{"formula": "gas-phase dissociative electron attachment e⁻ + SiBr(OMe)2 → Si(OMe)2 + Br⁻", "xc": "PBE0-D3(BJ)//ωB97X-D3(BJ)", "remark": "not checked against measurements", "Eth (thermochemical, 0 K) [eV]": -1.03}
{"formula": "hexagonal SiC (4H, P6₃mc) with 1.3×10²¹ N atoms/cm³ occupying 2.78% of the Si positions", "case": "neutral impurity under periodic boundary conditions, cubic-like (k) site surrounded by 4 C, site-symmetry group m (Cs), cell held at the undoped r2SCAN lattice, without spin-orbit coupling", "xc": "TASK on r2SCAN geometries", "remark": "not checked against measurements; another form is close in energy, and other methods may prefer it; the valence band edge is ill-defined", "theoretical mean energy of the minority-spin N p level in the gap (above the valence band edge) [eV]": 2.24, "theoretical bottom of the minority-spin N p level in the gap (above the valence band edge) [eV]": 2.09, "theoretical top of the minority-spin N p level in the gap (above the valence band edge) [eV]": 2.43, "filling of the minority-spin N p level in the gap [%]": 0.0, "share on N of the minority-spin N p level in the gap [%]": 30}
{"formula": "a-HfO2 (6.7 OH/nm²)", "case": "tetrakis(dimethylamido)hafnium adsorbed on a full inhibitor layer of hexamethyldisilazane (bound by SiMe3(NHSiMe3) + H* → SiC3H9* + SiC3H11N; 2.5 per nm²), 1.19 nm² surface unit cell", "xc": "transition-state theory on rev-vdW-DF2//r2SCAN+rVV10", "remark": "not checked against measurements; one patch of a glass that a learned potential made; with estimated vibrations", "log10(k_des/s⁻¹) for molecular desorption at 150 °C": 12.3}
{"formula": "MgO", "sg": "Fm-3m", "case": "B on Mg's site next to F on O's site, in its lowest form at each charge", "xc": "r2SCAN meta-GGA", "remark": "not checked against measurements", "defect relaxation volume in charge state +1 at EF = E_VBM [Å³]": 2.9, "relaxation volume for q = +1, EF at the CBM [Å³]": 12.7}
{"formula": "loss of Cl⁻ from gaseous NiOCl⁻ to give NiO", "xc": "ωB97M-V//ωB97X-D3(BJ)", "remark": "not checked against measurements", "energy change on dissociation at 0 K [eV]": 3.33}
{"formula": "silicon carbodiimide nitride", "sg": "Aea2, no. 41", "case": "Al_i center, Δμi = 0 for all elements, relative to the elemental phases", "xc": "HSE06 hybrid DFT", "remark": "a lower state may be missing; not checked against measurements", "formation energy E_f of the defect with charge -3 for a Fermi level at the top of the valence band [eV]": 14.91, "formation energy E_f of the defect with charge -4 for a Fermi level at the top of the valence band [eV]": 20.61}
{"formula": "gaseous MoMeCl", "case": "name: chloro(methyl)molybdenum", "xc": "B2GP-PLYP-D3(BJ)//ωB97X-D3(BJ)", "remark": "not checked against measurements", "vertical ionization energy [eV]": 8.16, "AIE [eV]": 8.01, "adiabatic EA [eV]": 1.47, "negative-ion vertical detachment energy [eV]": 2.42}
{"formula": "gas-phase dissociative ionization e⁻ + B(NMe3) → B⁺ + NMe3 + 2 e⁻", "xc": "ωB97M-V//ωB97X-D3(BJ)", "remark": "not checked against measurements", "Eth (thermochemical, 0 K) [eV]": 9.15}
{"formula": "a-In–Ga–Zn–O with cation ratio In:Ga:Zn = 3:1:2", "case": "In atom (bonded to 5 O; 2.57 Å from the defect) at interstitial H (charge +1; as a hydroxyl; nearest metals Zn at 2.3 Å, Zn at 2.3 Å, In at 2.6 Å, In at 2.9 Å and In at 3.0 Å)", "xc": "LAK on r2SCAN geometries", "remark": "such values missed their lab check, which had only other elements; a learned potential made the glass", "indium-115 quadrupolar coupling C_Q [MHz]": 257}
{"formula": "tetragonal (P42/nmc) Hf0.5Zr0.5O2 with uncompensated vacancies on 3.12% of the O sites", "case": "clamped to the polar phase's (001) plane at 0% biaxial strain, in its own lowest orientation, one quasi-random Hf16Zr16O62 cell", "xc": "r2SCAN+rVV10", "V per cation [Å³]": 33.42, "mean biaxial stress (tension positive) [GPa]": 1.4}
{"formula": "amorphous SiO2 with a surface OH density of 4.1 nm⁻²", "case": "band of the O-H stretch of hydrogen-bonded OH bonded to Hf and Si (one mode per cell) at the reacting site after the step O-H* + HfCl4 → O-HfCl3* + HCl, 1.5 nm² supercell", "xc": "rev-vdW-DF2", "remark": "such values missed their lab check in r2SCAN+rVV10; one small patch, and a learned potential made the glass; the product may have lower forms", "band position (harmonic approximation) [cm^-1]": 3305}
{"formula": "a-InGaZnO4 (low density, 4.75 g/cc)", "case": "O atom (neighbours Zn at 1.85 Å (which has 3 O), Ga at 1.86 Å (4 O), In at 2.19 Å (5 O)), defect-free, melt-quenched sample 1, broadened by 1 eV, energy scale aligned to the experimental peak of ZnO", "xc": "r2SCAN with a full core hole", "remark": "such values missed their lab check; a learned potential made the glass", "E_onset (O K-edge, σ = 0.25 Mb) [eV]": 531.88, "O K-edge XAS centroid (528–548 eV) [eV]": 538.67, "energy of the 1st of 4 peaks in the oxygen K-edge X-ray absorption spectrum [eV]": 533.4, "position of the 2nd of 4 oxygen K-edge absorption peaks [eV]": 535.6, "energy position of peak 3 of 4 in the O K-edge absorption spectrum [eV]": 541.4, "O K-edge NEXAFS peak position (4th of 4) [eV]": 546.1}
{"formula": "tetragonal (P42/nmc) HfO2 with Si on 3.12% of the cation sites and uncompensated vacancies on 3.12% of the O sites", "case": "stress-free, one quasi-random Hf31SiO62 cell", "xc": "r2SCAN+rVV10", "Bader charge of Si (average) [e]": 3.30, "Bader charge of Hf (average) [e]": 2.66, "Bader charge of O (average) [e]": -1.38}
{"formula": "AlHMe2 adsorbed on amorphous Al2O3 with 7.2 OH per nm²", "case": "associative (non-dissociative) adsorption at 0.90 nm⁻²", "xc": "HSE06-D3//r2SCAN+rVV10", "remark": "not checked against measurements; one small patch, and a learned potential made the glass; counts from the monomer, though the vapour can be largely dimers; the surface is metastable, as it has a lower form; a bond of the surface opens", "ΔE_ads (negative means binding) [eV]": -2.19}
{"formula": "gas-phase reaction Si(CH3)3(OCH3) + SiH(OSiH3)3 → SiH(CH3)3 + Si(OCH3)(OSiH3)3", "case": "second reactant: a molecular model of a hydride; surface modeled: silica", "xc": "ωB97X-D3(BJ)", "distance between the Si and O atoms of the reacting bond in the first reactant [Å]": 1.66, "MBO(Si–O) for the reacting bond in the first reactant": 1.12, "Hirshfeld atomic charge on silicon in reactant 1 [e]": 0.43, "second reactant's reacting Si–H bond length [Å]": 1.47, "MBO(Si–H) for the reacting bond in the second reactant": 0.97, "partial atomic charge (Hirshfeld) on the reacting silicon of the second reactant [e]": 0.56}
{"formula": "SiMe4 adsorbed on Si(100)-(2×1), with one Cl on each dimer atom", "case": "associative (non-dissociative) adsorption at 0.85 nm⁻²", "xc": "RPBE-D3//r2SCAN+rVV10", "remark": "not checked against measurements", "ΔE_ads (negative means binding) [eV]": -0.29}
{"formula": "aqueous-phase [Co(C4H5O6)(H2O)4]+", "case": "octahedral, quartet, ligand bound by 1 alcohol OH and 1 carboxyl O, protonated at alcohol O, carboxyl O and coordinated alcohol O; ligand, in any protonation state: L-tartrate", "xc": "B3LYP-D4/C-PCM with no outer waters", "internuclear distance between the most positively charged H and the O bonded to it [Å]": 0.971, "ZPE [kJ mol⁻¹]": 534.8, "CN(Co)": 6}
{"formula": "gaseous BaI", "case": "name: barium monoiodide", "xc": "ωB97X-D3(BJ)", "remark": "the neutral has a lower form", "zero-point energy EZP [eV]": 0.012, "ω_harm [cm^-1]": 194}
{"formula": "clean (100) surface of TiN", "case": "reaction RuCp2 → C10H9Ru* + H* (by C-H scission, on the surface's metal atoms; RuCp2 = bis(cyclopentadienyl)ruthenium) at a full inhibitor layer of 3-hexyne (bound by hexyne → C6H9* + ½ H2; 2.8 per nm²), 1.78 nm² surface unit cell", "xc": "r2SCAN+rVV10", "remark": "not checked against measurements; a higher saddle may lie on the way; an unconfirmed saddle; its electronic state is in doubt", "activation energy Ea referenced to the adsorbed state [eV]": 2.90}
{"formula": "B4 zinc oxide", "case": "Mn_Zn center, charge +2, spin 3/2, about Cs symmetry, nucleus: Zn with 4 O at 1.93 to 2.13 Å, 3.32 Å from the atom with the most spin, mean of 2 alike", "xc": "HSE06 hybrid DFT", "remark": "the isotropic part lacks core polarization", "⁶⁷Zn A-tensor principal value closest to zero [MHz]": 1.91, "zinc-67 hyperfine interaction along the principal axis of intermediate coupling strength [MHz]": 2.00, "⁶⁷Zn A-tensor principal value (largest by magnitude) [MHz]": 2.55}
{"formula": "rhombohedral aluminum fluoride", "case": "Cr_Al center", "xc": "r2SCAN with HSE06 band edges", "remark": "this method missed its lab check on levels", "ZPL of the conduction-band-to-defect transition (initial charge state +1) [eV]": 7.87, "E_rel (e⁻ capture at q = +1) [eV]": 1.44, "mean phonon energy Eph for capture of an electron by the +1 charge state [meV]": 85, "lower bound on the Huang–Rhys factor S for electron capture in charge state +1": 17.0, "classical barrier height Eb for radiationless electron capture at defect charge +1 [eV]": 7.19, "PL FWHM (300 K, electron capture, initial charge +1) [eV]": 0.85}
{"formula": "α-GeTe", "sg": "R3m", "case": "K on Ge's site", "xc": "r2SCAN+rVV10 with HSE06 band edges + a hydrogenic model with r2SCAN's band mass", "remark": "spin-orbit coupling matters here, and is left out; this method missed its lab check", "(0/-) acceptor level above the valence band [eV]": 0.00, "(0/-) acceptor level below the conduction band [eV]": 0.72}
{"formula": "gas-phase oxidative addition Ru(PhEt) + CH3CH2I → Ru(C2H5)(PhEt)I", "case": "PhEt: ethylbenzene", "xc": "PBE0-D3(BJ) on a saddle from the learned potential OrbMol-v2", "remark": "not checked against measurements; DFT didn't confirm this saddle; backside and radical paths weren't searched", "saddle-point electronic energy on the singlet PES relative to the reactant asymptote [kJ mol⁻¹]": -42.7, "transition-state electronic energy relative to the separated reactants (triplet path) [kJ/mol]": -59.6}
{"formula": "gas-phase reaction TaF4(NEt2) → TaF3(NEt2) + F", "xc": "ωB97M(2)//PBE0-D3(BJ)", "bond dissociation enthalpy at 298 K [kJ mol⁻¹]": 584.2}